Calculations on Cu on Si's site in alpha-quartz SiO2 (P3221) (net spin 2 μB at charge -1 and 1 μB at charge -2) with HISS (remark: this method missed its lab check) yield a transition level above valence band (-1/-2) of 4.76 eV and a transition level below conduction band (-1/-2) of 4.21 eV.
With HSE06 on r2SCAN geometries, we obtain for an O atom (bonded to 4 In; 3.02 Å from the defect) at interstitial H (charge +1; as a hydroxyl; nearest metals Zn at 2.3 Å, In at 2.6 Å, In at 2.7 Å, In at 2.7 Å and Zn at 3.0 Å) in amorphous oxide with a metal composition of In:Ga:Zn = 5:1:3 (remark: such values missed their lab check; a learned potential made the glass) a quadrupole coupling C_Q of ¹⁷O of 2.02 MHz.
With r2SCAN+rVV10, we obtain for a rearranged bare (010)-oriented beta-Ga2O3 surface that has adsorbed 5.1 × 10¹⁴ HF molecules/cm² (1.37 nm² cell) (remark: a rebuilt layer, which a real surface needn't reach) a mean Bader charge (added H bonded to 1 O) of 0.64 e and a mean H-O bond length (added H bonded to 1 O) of 0.981 Å.
With HSE06 on r2SCAN+rVV10 geometries, we obtain for vacancy-compensated Ga-doped Pca2₁ Hf0.5Zr0.5O2, Ga on 6.25% of cation sites and vacancies on 1.56% of O sites ((111) film at +1% biaxial strain, one quasi-random Hf15Zr15Ga2O63 cell, uniform polarization reversal with the polar and spacer layers swapping roles) (remark: not checked against measurements) a switching barrier of 39.6 meV per formula unit.
With RPBE, we obtain for the hcp Ru(0001) / hcp Ru(0001) interface with 7 S atoms per nm² inserted (listed from the bottom up, close-packed rows parallel) (remark: the same calculation in r2SCAN missed its lab check; an idealized interface; the parted faces rebuild; a lower structure may exist) a work of separation (at the weakest cut) of 2.20 J/m².
Calculations on an O atom (bonded to 2 In and 1 Ga; 2.82 Å from the defect) at an O vacancy (charge 0; the missing O was bonded to 3 In; nearest metals In at 1.6 Å, In at 2.0 Å, In at 2.2 Å, Ga at 3.0 Å and Zn at 3.2 Å) in amorphous In-Ga-Zn oxide (In:Ga:Zn = 4:2:3) with r2SCAN meta-GGA (remark: such values missed their lab check; a learned potential made the glass) yield a quadrupole coupling C_Q of ¹⁷O of 5.79 MHz and a field-gradient asymmetry η of 0.26.
Calculations on an In atom (bonded to 6 O at 2.10 to 2.35 Å) in amorphous InGaZnO4 (defect-free, quenched sample 3) with r2SCAN with semicore states (remark: such values missed their lab check, which had only other elements; a learned potential made the glass) yield a quadrupole coupling C_Q of ¹¹⁵In of 141 MHz.
With ωB97M-V//r2SCAN+rVV10, we obtain for the reaction Al* + 3 F* + 3 Hhfac(g) → Al vacancy + Al(hfac)3(g) + 3 HF(g) at a top Al atom (originally bonded to 3 F and 3 O) on fluorinated α-Al2O3(0001), with 10.2 F per nm² (in a rebuilt form of the surface, 1.37 nm² cell) (remark: r2SCAN+rVV10 missed its lab check on which materials etch; the starting site has a lower form; the surface has many rebuilt forms, and lower ones may exist) an overall reaction energy per atom removed of 2.99 eV.
Calculations on a lattice vacancy adjacent to a lithium interstitial in diamond cubic Si (charge +1, spin 1, about Cs symmetry, nucleus: Si with 4 Si at 2.36 to 2.37 Å, 3.68 Å from the atom with the most spin, mean of 2 alike) with r2SCAN on HSE06 geometries (remark: the isotropic part lacks core polarization) yield an isotropic ²⁹Si hyperfine coupling a of -12.6 MHz and an axial ²⁹Si hyperfine coupling b (A∥ = a + 2b) of -2.55 MHz.
Calculations on CH3C(CH3)O* + O* -> CH3C(CH2)O* + OH* on Mo (110) with RPBE//rev-vdW-DF2 (remark: not checked against measurements) yield a reaction energy (each species adsorbed separately) of 0.55 eV.
Calculations on nitrogen replacing oxygen adjacent to the oxygen vacancy in B4 ZnO (charge +2, spin 1/2, about Cs symmetry, nucleus: O with 4 Zn at 1.89 to 2.00 Å, 3.2 Å from the atom with the most spin, mean of 2 alike) with r2SCAN on HSE06 geometries (remark: in a test radical the isotropic part was over 25% off the all-electron value) yield an isotropic ¹⁷O hyperfine coupling a of -1.31 MHz and an axial ¹⁷O hyperfine coupling b (A∥ = a + 2b) of -2.05 MHz.
With HSE06 at r2SCAN's lattice, we obtain for carbon replacing oxygen adjacent to yttrium replacing hafnium in monoclinic HfO2 (P21/c) (charge 0, at a 3-fold site of O, C1 symmetry) a bond length C-O (at the defect) of 1.463 Å.